Q: What does PBEsol ΔSCF on r2SCAN+rVV10 geometries give for an In atom (in C2H6InO3; bonded to 2 C, and to O of the surface) of the adsorbed product of the step O-InMe2* + O3 → O-InMe(CH2-OOOH)* (earlier: InMe3 binds at O-H and loses Me as CH4) on α-cristobalite SiO<sub>2</sub>(101) slab with single (Q3) silanols at a coverage of 4.9 nm⁻² (surface coverage 0.61 nm⁻²) (remark: its lab check passed, but had no case like this; its calibration, in a metal, may not carry over; the product may have lower forms)?
A: The core-level In 3d5/2 binding energy (from the vacuum level of the adsorbate-free surface, calibrated to one measured line) is 450.70 eV.

Task: estimate the r2SCAN ΔSCF on r2SCAN+rVV10 geometries result for an In atom (bonded to 3 C, and to N of the surface) of intact adsorbed InMe3 on NH<sub>2</sub>/H-terminated Si(100)-(2×1) (one of each per dimer, all NH<sub>2</sub> on the same side of the dimer row) (surface coverage 0.85 nm⁻²) (remark: its lab check passed, but had no case like this; its calibration, in a metal, may not carry over).
Answer: core-level In 3d5/2 binding energy (from the vacuum level of the adsorbate-free surface, calibrated to one measured line) 447.82 eV

Q: What does HSE06 ΔSCF on r2SCAN+rVV10 geometries give for a surface In atom (bonded to 3 O, and to Ru of the adsorbate; 0.7 Å below the adsorbate-free surface's top heavy atom) beside intact adsorbed RuCp2 on bare amorphous InGaZnO4 (coverage 0.86 per nm²) (remark: its lab check passed, but had no case like this; one small patch, and a learned potential made the glass; its calibration, in a metal, may not carry over; a bond of the surface opens)?
A: The core-level In 3d5/2 binding energy (from the vacuum level of the adsorbate-free surface, calibrated to one measured line) is 450.09 eV.

Q: What does HSE06 ΔSCF on r2SCAN+rVV10 geometries give for a surface In atom (bonded to 5 O, and to Cl of the adsorbate; 1.0 Å below the adsorbate-free surface's top heavy atom; one of 2 alike) beside reacted SiMe3Cl (split into C3H9Si (on O) and Cl (on In)) on clean bixbyite In<sub>2</sub>O<sub>3</sub>(111) surface (surface coverage 0.56 nm⁻²) (remark: its lab check passed, but had no case like this; its calibration, in a metal, may not carry over; other products may be lower)?
A: The core-level In 3d5/2 binding energy (from the vacuum level of the adsorbate-free surface, calibrated to one measured line) is 449.58 eV.

Q: What does PBEsol ΔSCF on r2SCAN+rVV10 geometries give for a surface In atom (bonded to 3 P, and to Cl of the adsorbate; 0.3 Å below the adsorbate-free surface's top heavy atom) beside reacted HCl (split into Cl (on In) and H (on P)) on InP(110) (clean surface) (surface coverage 0.68 nm⁻²) (remark: its lab check passed, but had no case like this; its calibration, in a metal, may not carry over; other products may be lower)?
A: The core-level In 3d5/2 binding energy (from the vacuum level of the adsorbate-free surface, calibrated to one measured line) is 448.82 eV.

Q: What does PBEsol ΔSCF on r2SCAN+rVV10 geometries give for an In atom (bonded to 3 C, and to O of the surface) of intact adsorbed InMe3 on amorphous Al2O3 with 7.2 OH per nm² (coverage 0.90 per nm²) (remark: its lab check passed, but had no case like this; one small patch, and a learned potential made the glass; the surface is metastable, as it has a lower form; its calibration, in a metal, may not carry over; at best metastable, as a reacted form is lower; a bond of the surface opens)?
A: The core-level In 3d5/2 binding energy (from the vacuum level of the adsorbate-free surface, calibrated to one measured line) is 448.46 eV.

Task: estimate the r2SCAN ΔSCF on r2SCAN+rVV10 geometries result for an In atom (in CH3In; bonded to C, and to 3 Ru of the surface) of reacted InMe3 (split into CH3In (on Ru) and 2 × CH3 (on Ru)) on Ru(0001), with a quarter layer of O in hcp hollows (2×2) (coverage 0.99 per nm²) (remark: its lab check passed, but had no case like this; its calibration, in a metal, may not carry over; other products may be lower).
Answer: core-level In 3d5/2 binding energy (from the Fermi level, calibrated to one measured line) 444.01 eV

Q: What does HSE06 ΔSCF on r2SCAN+rVV10 geometries give for an In atom (in C2H6In; bonded to 2 C, and to O and Ge of the surface) of reacted InMe3 (split into C2H6In (on Ge and O) and CH3 (on Si)) on Si<sub>0.5</sub>Ge<sub>0.5</sub>(100) with all dimers as OH–Si–Ge–H, alternating in orientation along the row (surface coverage 0.82 nm⁻²) (remark: its lab check passed, but had no case like this; one random arrangement of the alloy; its calibration, in a metal, may not carry over; other products may be lower)?
A: The core-level In 3d5/2 binding energy (from the vacuum level of the adsorbate-free surface, calibrated to one measured line) is 448.85 eV.

Task: estimate the r2SCAN ΔSCF on r2SCAN+rVV10 geometries result for an In atom (bonded to O and 2 C) of gaseous isopropoxodimethylindium (InMe2(OiPr)) (molecule in vacuo) (remark: its lab check passed, but lacked some of these elements; its calibration, in a metal, may not carry over).
Answer: core-level In 3d5/2 binding energy (from the vacuum level, calibrated to one measured line) 450.71 eV

Task: estimate the PBEsol ΔSCF on r2SCAN+rVV10 geometries result for an In atom (bonded to 3 C, and to 3 Mo of the surface) of intact adsorbed InMe3 on bare Mo(110) (coverage 0.89 per nm²) (remark: its lab check passed, but had no case like this; partly dissociated, with a bond stretched by over 18%; its calibration, in a metal, may not carry over; at best metastable, as a reacted form is lower).
Answer: core-level In 3d5/2 binding energy (from the Fermi level, calibrated to one measured line) 443.54 eV

Task: estimate the r2SCAN ΔSCF on r2SCAN+rVV10 geometries result for an In atom (in CH3In; bonded to C, and to 4 W of the surface) of reacted InMe3 (split into CH3In (on W) and 2 × CH3 (on W)) on bare (110)-oriented tungsten surface (surface coverage 0.88 nm⁻²) (remark: its lab check passed, but had no case like this; its calibration, in a metal, may not carry over; other products may be lower).
Answer: core-level In 3d5/2 binding energy (from the Fermi level, calibrated to one measured line) 443.42 eV

Task: estimate the PBEsol ΔSCF on r2SCAN+rVV10 geometries result for a surface In atom (bonded to 3 As; 0.7 Å below the surface's top heavy atom; one of 3 alike) of In<sub>0.5</sub>Ga<sub>0.5</sub>As(110) (clean surface) (remark: its lab check passed, but had no case like this; the alloy is an ordered stand-in; its calibration, in a metal, may not carry over).
Answer: core-level In 3d5/2 binding energy (from the vacuum level, calibrated to one measured line) 449.22 eV

Task: estimate the PBEsol ΔSCF on r2SCAN+rVV10 geometries result for an In atom (in C2H6In; bonded to 2 C, and to 2 N of the surface) of the adsorbed product of the step N-H* + InMe3 → N-InMe2* + CH4 on β-Si<sub>3</sub>N<sub>4</sub>(0001) surface with 6.0 NH<sub>2</sub> and 6.0 NH groups per nm² (surface coverage 0.67 nm⁻²) (remark: its lab check passed, but had no case like this; its calibration, in a metal, may not carry over; the product may have lower forms).
Answer: core-level In 3d5/2 binding energy (from the vacuum level of the adsorbate-free surface, calibrated to one measured line) 447.68 eV

Q: What does HSE06 ΔSCF on r2SCAN+rVV10 geometries give for an In atom (in C2H6In; bonded to 2 C, and to 2 O of the surface) of the adsorbed product of the step O-H* + InMe3 → O-InMe2* + CH4 on OH-terminated anatase TiO<sub>2</sub>(001) (4.7 terminal OH nm⁻²) (surface coverage 0.78 nm⁻²) (remark: its lab check passed, but had no case like this; the real surface's full reconstruction is left out; its calibration, in a metal, may not carry over; the product may have lower forms)?
A: The core-level In 3d5/2 binding energy (from the vacuum level of the adsorbate-free surface, calibrated to one measured line) is 450.03 eV.

Q: What does PBEsol ΔSCF on r2SCAN+rVV10 geometries give for an In atom (in ClIn; bonded to Cl, and to 3 Cu of the surface) of reacted InCl3 (split into ClIn (on Cu) and 2 × Cl (on Cu)) on bare (111)-oriented copper surface (surface coverage 1.14 nm⁻²) (remark: its lab check passed, but had no case like this; its calibration, in a metal, may not carry over; other products may be lower)?
A: The core-level In 3d5/2 binding energy (from the Fermi level, calibrated to one measured line) is 444.30 eV.

Q: What does PBEsol ΔSCF on r2SCAN+rVV10 geometries give for an In atom (bonded to 3 C, and to Al and 2 Ru of the surface) of intact adsorbed InMe3 on RuAl(110) (clean surface) (surface coverage 1.00 nm⁻²) (remark: its lab check passed, but had no case like this; its calibration, in a metal, may not carry over; at best metastable, as a reacted form is lower)?
A: The core-level In 3d5/2 binding energy (from the Fermi level, calibrated to one measured line) is 443.65 eV.

Q: What does RPBE ΔSCF on r2SCAN+rVV10 geometries give for an In atom (bonded to 3 C) of gaseous trimethylindium (InMe3) (molecule in vacuo) (remark: its lab check passed, but lacked some of these elements; its calibration, in a metal, may not carry over)?
A: The core-level In 3d5/2 binding energy (from the vacuum level, calibrated to one measured line) is 450.40 eV.

Task: estimate the RPBE ΔSCF on r2SCAN+rVV10 geometries result for an In atom (in CH3In; bonded to C, and to 3 Ir of the surface) of reacted InMe3 (split into CH3In (on Ir) and 2 × CH3 (on Ir)) on bare (111)-oriented iridium surface (surface coverage 0.98 nm⁻²) (remark: its lab check passed, but had no case like this; its calibration, in a metal, may not carry over; other products may be lower).
Answer: core-level In 3d5/2 binding energy (from the Fermi level, calibrated to one measured line) 443.83 eV